First-principles data

Task: estimate the r²SCAN+rVV10 result for C17H14FIO2S [P-1].
Answer: formation energy per atom -0.14 eV per atom

Q: What does r2SCAN give for ScRuIr2B [P4/mmm]?
A: The ρ × λ (worst axis) is 19.3 ×10⁻¹⁶ Ω m².

Q: What does r2SCAN give for MgCr6P4 [P-6m2]?
A: The Cr–P nearest-neighbor distance is 2.35 Å and the Mg–P nearest-neighbor distance is 2.78 Å.

Q: What does r²SCAN+rVV10 give for C18H12CuN2O2 [P21/c]?
A: The DOS effective mass m_d* of the conduction band is 10 m_e, the effective density of states in the conduction band at 300 K is 8.4e+20 per cm³, the E(next same-spin CB) − E(lowest CB) is 0.00 eV, the spin splitting between the conduction band edges is 0.01 eV, the effective mass of holes is 4.6 m_e and the valence band DOS mass is 6.8 m_e.

Task: estimate the r2SCAN result for CrCuAl2 [P4/mmm].
Answer: G-modulus 60.1 GPa, Young's modulus 152 GPa, Poisson's ratio σ 0.26, mass per unit volume 5.19 g/cm³, K 106 GPa and universal anisotropic index 3.2

Task: estimate the r²SCAN+rVV10 result for BaSrBi4 [Pm].
Answer: magnitude of the Sr quadrupole coupling constant 11.3 MHz and highest nuclear quadrupole resonance frequency of strontium 1.87 MHz

Task: estimate the r2SCAN result for Sc3HfGa4 [Pmma].
Answer: Hf-site μ_spin magnitude (incl. SOC) 0.20 μB

Q: What does r2SCAN give for RbNi4As3 [P4/mmm]?
A: The electric field gradient V_zz at Rb is -4.12 ×10²¹ V/m², the EFG asymmetry parameter η at the Rb site is 0.00, the magnitude of the Rb quadrupole coupling constant is 13.3 MHz, the highest nuclear quadrupole resonance frequency of rubidium is 6.66 MHz, the electric field gradient V_zz at Ni is -1.64 ×10²¹ V/m² and the EFG asymmetry parameter η at the Ni site is 0.04.